| formula | symmetry | case | theory | remark | surface energy σ [J/m2] |
|---|---|---|---|---|---|
| ordered CdS<sub>0.6</sub>Se<sub>0.4</sub> (100) surface | Immm | 5.8-Å-thick slab | r²SCAN | - | 0.82 |
| ordered Hf<sub>0.5</sub>Zr<sub>0.5</sub>B<sub>2</sub> (11-20) surface | P6/mmm | 4.7-Å-thick slab | HISS+SOC | doubtful: it includes the strain energy of another functional's geometry | 3.89 |
| Au<sub>3</sub>Ag<sub>2</sub> (110) surface | I4/mmm | 4.0-Å-thick slab | EAM (force field) | - | 1.04 |
| SrPd<sub>2</sub>ZnAl (100) surface | I-4m2 | 6.3-Å-thick slab | r2SCAN+D3(BJ)-ATM | - | 1.18 |
| NbAuAl | P-6m2 | (11-20) surface, 8.7 Å film | r²SCAN | - | 1.73 |
| Y<sub>3</sub>Sc<sub>2</sub>AlN<sub>6</sub> (010) surface | C2/m | 4.9-Å-thick slab | HISS | doubtful: it includes the strain energy of another functional's geometry | 2.98 |
| Y2PtAl | P4/mmm | (110) surface, 7.5 Å film | SG4 | doubtful: it includes the strain energy of another functional's geometry | 1.33 |
| CaPdAuGa<sub>2</sub> (100) surface | P4/nmm | 6.3-Å-thick slab | PET-OMat-S (machine-learned potential) | - | 0.78 |
| HgZn2Te3 | I-4m2 | (100) surface, 6.6 Å film | HSE | - | 0.24 |
| ordered In<sub>0.5</sub>Al<sub>0.5</sub>Sb (010) surface | Cm | 8.4-Å-thick slab | MACE-MPA-0 (machine-learned potential) | - | 0.20 |
| TiVAs | P4/nmm | (100) surface, 5.3 Å film | PET-MAD-S 1.6 (machine-learned potential) | - | 2.26 |
| MgIn6Sn2 | P-3m1 | (11-20) surface, 10.3 Å film | optB88-vdW | doubtful: it includes the strain energy of another functional's geometry | 0.41 |
| Co<sub>3</sub>NiSiGe (100) surface | Pmn2<sub>1</sub> | 5.5-Å-thick slab | r²SCAN | doubtful | 1.97 |
| SrPd2Si2 | I4/mmm | (100) surface, 4.3 Å film | AM05 | doubtful: it includes the strain energy of another functional's geometry | 1.16 |
| HfTaVC<sub>2</sub> (11-20) surface | R3m | 4.7-Å-thick slab | HSE | doubtful: it includes the strain energy of another functional's geometry | 3.18 |
| PdF4 | Fdd2 | (100) surface, 13.8 Å film | r2SCAN-L | doubtful: it includes the strain energy of another functional's geometry | 0.98 |
| Co<sub>2</sub>PdAl<sub>3</sub> (110) surface | P4/mmm | 4.0-Å-thick slab | GGA-PBEsol | - | 2.21 |
| Ti3NbRu4 | P4/mmm | (110) surface, 4.3 Å film | HSE | doubtful: it includes the strain energy of another functional's geometry | 2.61 |
| Ca3Ag3AsSb2 | P-62m | (10-10) surface, 19.0 Å film | PET-OMat-S (machine-learned potential) | - | 0.70 |
| Zn<sub>2</sub>OSe (110) surface | I-42d | 3.6-Å-thick slab | GGA-PBEsol | - | 0.34 |
| WTi<sub>2</sub>O<sub>6</sub> (10-10) surface | P-31m | 4.3-Å-thick slab | GGA-PBEsol | doubtful | 1.58 |
| cesium silver iridium chloride (Cs2AgIrCl6) | Fm-3m | (110) slab, 7.1 Å thick layer | r²SCAN | - | 0.28 |
| BaCu<sub>4</sub>P<sub>2</sub> (10-11) surface | R-3m | 6.9-Å-thick slab | r2SCAN+SOC | doubtful: the cells may differ in a second way, such as a distortion that only some of them made, so their differences needn't come from the stated change | 0.81 |
| ordered ZrIn<sub>0.5</sub>Al<sub>0.5</sub> (100) surface | I-4m2 | 10.4-Å-thick slab | LDA | doubtful: it includes the strain energy of another functional's geometry | 1.82 |
| AgP3O8 | C2/m | (110) surface, 8.2 Å film | r²SCAN | - | 0.14 |
| Ag<sub>4</sub>Cu<sub>3</sub> (110) surface | C2/m | 10.9-Å-thick slab | r²SCAN | - | 1.26 |
| Cd4ZnTe5 | I-4 | (100) surface, 15.2 Å film | r2SCAN+D4 | doubtful: it includes the strain energy of another functional's geometry | 0.60 |
| Y<sub>3</sub>Co<sub>2</sub>Sn<sub>3</sub> (010) surface | C2/m | 8.6-Å-thick slab | HSE12s | doubtful: it includes the strain energy of another functional's geometry | 1.60 |
| LaCo2As2 | I4/mmm | (101) surface, 3.7 Å film | WC | doubtful: it includes the strain energy of another functional's geometry | 1.29 |
| Pt<sub>5</sub>Au (110) surface | P4/mmm | 9.9-Å-thick slab | LDA (VWN) | doubtful: it includes the strain energy of another functional's geometry | 2.27 |
| CoOsF6 | R-3 | (11-20) surface, 7.8 Å film | r²SCAN | doubtful: the reference from which the result counts may be unsound | 0.82 |
| β-CsBiS<sub>2</sub> (001) surface | P2<sub>1</sub>/c | 7.2-Å-thick slab | HSE | - | 0.17 |